Calculated properties

Y4SnCSb (space group Cmcm) by r²SCAN -> unscreened plasma energy of free electrons 2.36 eV, lowest plasmon 14.31 eV, sunlight absorbed by an opaque piece 58 %, daylight through a 10 nm film 34 %, width of hyperbolic range 0.00 eV, mean interband ε2 from 800 to 2500 nm 16
Al4GaCu3Ca2 (space group P-4m2, tetragonal) by r²SCAN -> electrons per atom (filled shells, Al 3p) 2.6, band centre from the Fermi level (filled shells, Al 3p) -2.71 eV
C6H10F6N2Si (space group P2/c, monoclinic) by r2SCAN+rVV10 -> nearest neighbours (N–H) 1.03 Å, nearest neighbours (H–C) 1.08 Å, nearest neighbours (C–C) 1.39 Å, nearest neighbours (Si–F) 1.69 Å
TmK2SbTe4 (space group P2/m, monoclinic) by r2SCAN+rVV10 (remark: 4f levels left out) -> energy above hull 1 meV/atom, density 5.27 g/cm³, formation energy with spin-orbit coupling -1.105 eV/atom
Sc4RhPd2In (space group R-3m) by r²SCAN -> resistivity times mean free path along worst axis 19.7 ×10⁻¹⁶ Ω m²
Ag2CaSiTe4 (space group I222, orthorhombic) by r2SCAN+rVV10 -> states at the Fermi level per eV per atom of its element (Ag 4d) 0.012, states at the Fermi level per eV per atom of its element (Ca 3d) 0.017, states at the Fermi level per eV per atom of its element (Si 3p) 0.003, states at the Fermi level per eV per atom of its element (Te 5s) 0.00, states at the Fermi level per eV per atom of its element (Te 5p) 0.034
ZrBeLi6F12 (space group I41/amd, tetragonal) by r2SCAN shifted to the HSE06 gap -> refractive index at 589 nm (across c) 1.44, refractive index at 589 nm (along c) 1.43
MgCrRh6 (space group P4/mmm) by r²SCAN -> mean Bader charge (Mg) 1.62 e, mean Bader charge (Cr) 1.06 e, mean Bader charge (Rh) -0.45 e
Al3ZnSc6 (space group P21/m, monoclinic) by r²SCAN -> states at the Fermi level per eV per atom of its element (Sc 3d) 0.99, states at the Fermi level per eV per atom of its element (Zn 3d) 0.023, states at the Fermi level per eV per atom of its element (Al 3p) 0.27
MgCo3B2 (space group P6/mmm) by r²SCAN -> colour CIELAB (L*) 73, colour CIELAB (a*) 6, colour CIELAB (b*) 5, colour CIELAB (C*) 8
Zn2NiPoO6 (space group C2/c) by r2SCAN+U -> nearest neighbours (Zn–O) 1.94 Å, nearest neighbours (Po–O) 2.03 Å, nearest neighbours (Ni–O) 2.05 Å
Nb3Ru4Sn (space group Pmma) by r²SCAN -> volume 15.9 Å³ per atom
V2TiEuO8 (space group C2, monoclinic) by r²SCAN -> site moments (Eu) 6.52 μB, site moments (Ti) 0.10 μB, site moments (V) 0.07 μB
Sn3In (space group Immm, orthorhombic) by r²SCAN -> unscreened plasma energy of free electrons 8.76 eV, least unscreened plasma energy over polarisations 8.17 eV, lowest plasmon 12.99 eV, plasmonic quality −ε1/ε2 at 633 nm 1.2, sunlight absorbed by an opaque piece 15 %, daylight through a 10 nm film 10 %
TiGeO4 (space group Cmmm, orthorhombic) by GW (G0W0 from r2SCAN) -> calculated least direct gap 3.19 eV, quasiparticle weight at valence top 0.75, quasiparticle weight at conduction bottom 0.77, calculated band gap with spin-orbit coupling 3.19 eV, calculated least direct gap with spin-orbit coupling 3.19 eV
Au6Y2Si3 (space group P-62m, hexagonal) by r²SCAN -> permittivity at 633 nm (ε1) -6.5, permittivity at 633 nm (ε2) 12